Calculated properties

interstitial F in an amorphous SiO2 stack with Ru(0001) electrodes on both sides and 1.1 extra O per nm², distance to the outermost electrode plane 1.7 Å, interface 1, sheet density 10.5×10¹³ cm⁻² by HSE06 hybrid DFT (remark: one site in one model; run without spin; only its sign was checked against measurements) => shift of the metal/oxide barrier for electrons (positive toward higher effective work function) 0.14 eV
vacancy on an O site in a stack of amorphous Al2O3 with TiN(001) electrodes on both sides, interface 2, 2.0 Å from the electrode's outermost plane, site bonded to 2 Al and 1 Ti, 8.6×10¹³ /cm² by r2SCAN meta-GGA (remark: one site in one model; only its sign was checked against measurements) => shift of the metal/oxide barrier for electrons (positive toward higher effective work function) -0.01 eV